DFT results

Q: What does GGA-PBEsol give for neutral interstitial boron in cubic CoAu3 in Pm-3m, no. 221 (in the cobalt-rich limit, using a cell of 32 atoms) (remark: doubtful)?
A: The E_f is 0.23 eV.

Task: estimate the GGA-PBE result for a neutral zinc antisite on the aluminum site in rhombohedral ordered ZnGa0.5Al1.5O4 in R-3m, no. 166 (28-atom supercell, elemental reference states).
Answer: E_f 5.80 eV

Q: What does GGA-PBE give for a neutral oxygen self-interstitial in tetragonal rutile stannic oxide (in the oxygen-rich limit, using a cell of 24 atoms)?
A: The E_f is 2.44 eV.

Q: What does r2SCAN+rVV10 give for a neutral iron self-interstitial in cubic Sr2FeH6 in Fm-3m, no. 225 (36-atom supercell, elemental reference states) (remark: doubtful: it includes the strain energy of another functional's geometry)?
A: The E_f is 2.67 eV.

Q: What does PET-MAD-S 1.6+D3(BJ) (machine-learned potential) give for a neutral missing sulfur atom (next to 1 Mo and 2 W) in orthorhombic ordered W0.25Mo0.75S1.5Se0.5 in Pmm2, no. 25 (24-atom supercell, elemental reference states)?
A: The E_f is 3.65 eV.

Task: estimate the PET-OMat-S (machine-learned potential) result for a neutral Pt vacancy in Ir7Pt in Cmmm (32-atom cell, Ir-rich).
Answer: E_f 1.65 eV

Task: estimate the SevenNet-0 (machine-learned potential) result for neutral interstitial lithium in orthorhombic ordered Mg0.5Hg0.5F2 in Cmmm, no. 65 (-0.8% biaxial strain in the (100) plane ({110} in the parent tetragonal cell), 24-atom supercell, referenced to the pure elements).
Answer: E_f -3.29 eV

Task: estimate the revPBE result for a neutral O vacancy (next to 1 Mg and 2 Si) in MgSiO3 in C2/m (30-atom cell, from the pure elements) (remark: doubtful: it includes the strain energy of another functional's geometry).
Answer: E_f 6.09 eV

Q: What does MACE-MPA-0 (machine-learned potential) give for a neutral missing lead atom in B1 lead sulphide (in the lead-rich limit, using a cell of 32 atoms)?
A: The E_f is 1.87 eV.

Task: estimate the MACE-MPA-0 (machine-learned potential) result for a neutral Cd-on-Hg antisite in Cd2HgSeTe2 in P3m1 (24-atom cell, from the pure elements).
Answer: E_f -0.61 eV

Q: What does LAK give for a neutral selenium antisite on the tellurium site (site 5 of 5) in a sheet of Bi3Sb3Se4Te5 (30-atom supercell, elemental reference states) (remark: doubtful: it includes the strain energy of another functional's geometry)?
A: The E_f is -0.41 eV.

Q: What does PET-OMat-S+D3(BJ) (machine-learned potential) give for a neutral N vacancy (next to 1 Ga and 3 In) in InGaN2 in P3m1 (36-atom cell, from the pure elements)?
A: The E_f is 1.12 eV.

Q: What does GGA-PBE give for a neutral missing selenium atom (next to 2 Mo and 1 W) in monoclinic ordered W0.25Mo0.75Se0.75Te1.25 in Pm, no. 6 (24-atom supercell, elemental reference states) (remark: doubtful: it includes the strain energy of another functional's geometry)?
A: The E_f is 2.17 eV.

Q: What does GGA-PBE give for a neutral carbon self-interstitial in trigonal K2PdC2 in P-3m1, no. 164 (30-atom supercell, elemental reference states) (remark: doubtful: it includes the strain energy of another functional's geometry)?
A: The E_f is 3.16 eV.

Task: estimate the PW91 result for a neutral missing phosphorus atom (site 1 of 3) in monoclinic ordered AlP0.5As0.5 in Cm, no. 8 (36-atom supercell, elemental reference states) (remark: doubtful: it includes the strain energy of another functional's geometry).
Answer: E_f 4.09 eV

Task: estimate the PET-OMat-S (machine-learned potential) result for a neutral missing sodium atom (site 4 of 4) in monoclinic ordered NaMgSb0.75P0.25 in Cm, no. 8 (48-atom supercell, elemental reference states).
Answer: E_f 1.34 eV

Q: What does rev-vdW-DF2 give for a neutral missing molybdenum atom (site 1 of 2) in monoclinic ordered W0.5Mo0.5S0.25Se1.75 in Cm, no. 8 (24-atom supercell, elemental reference states) (remark: doubtful: it includes the strain energy of another functional's geometry)?
A: The E_f is 4.77 eV.

Q: What does LAK give for neutral interstitial copper in vacancy-ordered double perovskite rubidium hexaiodoplatinate(IV) (36-atom supercell, elemental reference states) (remark: doubtful: it includes the strain energy of another functional's geometry)?
A: The E_f is 0.73 eV.

Task: estimate the SevenNet-0+D3(BJ) (machine-learned potential) result for a neutral sulfur self-interstitial in trigonal Bi3Te2S in P-3m1, no. 164 (36-atom supercell, elemental reference states).
Answer: E_f 0.29 eV

Q: What does GGA-PBE give for a neutral missing cadmium atom (site 4 of 4) in trigonal ordered Cd0.5Zn0.5S in P3m1, no. 156 (48-atom supercell, elemental reference states)?
A: The E_f is 3.70 eV.

Q: What does PET-OMat-S (machine-learned potential) give for a neutral missing silicon atom in cubic Si4GeC3 in P-43m, no. 215 (32-atom supercell, elemental reference states)?
A: The E_f is 1.31 eV.

Q: What does GGA-PBEsol give for a neutral missing gallium atom (site 2 of 4) in triclinic ordered Ga0.5Al0.5As0.375Sb0.625 in P1, no. 1 (32-atom supercell, elemental reference states) (remark: doubtful: it includes the strain energy of another functional's geometry)?
A: The E_f is 2.55 eV.

Task: estimate the GGA-PBE result for a neutral As vacancy in LiBeAs in P4/nmm (48-atom cell, from the pure elements).
Answer: E_f 3.34 eV

Task: estimate the GGA-PBE result for a neutral missing magnesium atom (site 2 of 3) in monoclinic Mg5ZnO6 in P2/m, no. 10 (24-atom supercell, elemental reference states).
Answer: E_f 8.05 eV